First-principles data

indium(001)/InGaN<sub>2</sub>(010) [wurtzite (10-10)] stack / r2SCAN+rVV10 / shortest distance across: 2.20 Å / interface dipole: -0.287 eV
sodium telluride (110) covered by bismuth metasilicate (100) / r2SCAN+rVV10 with HSE06 band edges / valence offset (film less substrate): -1.38 eV / conduction offset (film less substrate): -0.358 eV
strontium hafnate (101) covered by ruthenium(10-10) / r2SCAN+rVV10 with HSE06 band edges (remark: this method failed a lab check: a barrier's change between two metals on one substrate) / electron barrier: 2.31 eV / hole barrier: 3.43 eV
P63/mmc Sr(0001) on P63/mmc WB2(0001), fit 2 / r2SCAN+rVV10 / work of separation: 2.77 J/m² / shortest distance across: 2.66 Å / contact potential: -3.45 eV
Fm-3m LiBr(110) on Cc Cu2GeSe3(010) / r2SCAN+rVV10 / work of separation: 0.552 J/m² / shortest distance across: 2.62 Å / interface dipole: -0.503 eV
titanium dioxide (112) (I4<sub>1</sub>/amd) covered by zinc oxide (11-20), fit 3 / r2SCAN+rVV10 with HSE06 band edges / valence offset (film less substrate): 0.599 eV / conduction offset (film less substrate): -0.472 eV [experimental value: the interface of TiO2 with ZnO: valence band offset 0.06 eV (ZnO's edge is the higher, nanostructure, ZnO nanosheets on rutile TiO2 nanowires, XPS), conduction band offset 0.1 eV (ZnO's edge is the higher, nanostructure, ZnO nanosheets on rutile TiO2 nanowires, XPS and optical gaps)]
Hf-V-Cr compound HfVCr (Imma) / r²SCAN / magnetic moment: 0.0 μB/atom
dinickel silicide (001)/gallium fluoride (10-14) stack / r2SCAN+rVV10 / shortest distance across: 1.65 Å / interface dipole: -3.10 eV
potassium lutetium sulfide (0001) covered by RbLuO<sub>2</sub>(10-14), fit 2 / r2SCAN+rVV10 with HSE06 band edges / valence offset (film less substrate): -1.38 eV / conduction offset (film less substrate): 0.512 eV
sodium chloride (100)/silica(110) (I-42d) stack, fit 2 / r2SCAN+rVV10 / shortest distance across: 2.08 Å
cubic strontium zirconate (100) covered by NdGa<sub>2</sub>(10-12) / r2SCAN+rVV10 with HSE06 band edges (remark: this method failed a lab check: a barrier's change between two metals on one substrate; 4f levels left out) / electron barrier: 0.962 eV / hole barrier: 3.89 eV
copper(111)/lithium orthotantalate (001) stack / r2SCAN+rVV10 / shortest distance across: 2.11 Å / interface dipole: 1.20 eV
Ge<sub>2</sub>ON<sub>2</sub>(110) covered by calcium fluoride (110) / r2SCAN+rVV10 with HSE06 band edges / valence offset (film less substrate): -2.90 eV / conduction offset (film less substrate): 2.13 eV
amorphous Si0.7Y0.3O1.85 on GaN / dielectric-dependent PBE0 (remark: a learned potential made the glass) / calculated insulator gap: 7.81 eV
gold(111)/copper aluminum disulfide (110) stack, fit 2 / r2SCAN+rVV10 / shortest distance across: 2.47 Å / interface dipole: 0.0362 eV
iridium(111)/Zr-terminated calcium zirconate (010) (orthorhombic perovskite type) interface / r2SCAN+rVV10 (remark: this method failed a lab check: a work of adhesion's change between two substrates) / work of separation: 1.73 J/m² / work of adhesion (at most twice the metal's surface energy): 1.73 J/m² / contact angle: 114 degrees
Pnma SrZrO3(101) on Pm-3m SrTiO3(100), fit 2 / r2SCAN+rVV10 / work of separation: 3.05 J/m² / shortest distance across: 1.95 Å / interface dipole: -2.74 eV
I4/mmm TaNi2(001) on P63mc GaN(10-10) / r2SCAN+rVV10 with HSE06 band edges (remark: this method failed a lab check: a barrier's change between two metals on one substrate) / electron barrier: 1.29 eV / hole barrier: 1.91 eV
Nb2IrB2 (Cmmm) / PBEsol / density: 11.27 g/cm³ / energy above competing phases: 65 meV/atom / states at Fermi level: 0.46 per eV per atom
ZnMnO2 (Pmc21) / HSE06 / calculated band gap: 2.1 eV
NdCd(100)/sodium chloride (100) stack / r2SCAN+rVV10 / shortest distance across: 2.93 Å / interface dipole: 1.20 eV
niobium carbide (100)/niobium monoboride (010) stack / r2SCAN+rVV10 / work of separation: 5.75 J/m² / shortest distance across: 2.09 Å / contact potential: -0.292 eV
Pt-In-Sn compound Pt<sub>3</sub>In<sub>2</sub>Sn (P6/mmm) / r²SCAN / density: 12.53 g/cm³ / energy above competing phases: 149 meV/atom / cohesive energy: 4.67 eV/atom / states at Fermi level: 0.44 per eV per atom
Ti<sub>3</sub>TaO (titanium tantalum oxide) (Pm-3m) / r²SCAN / formation energy: -1.2 eV/atom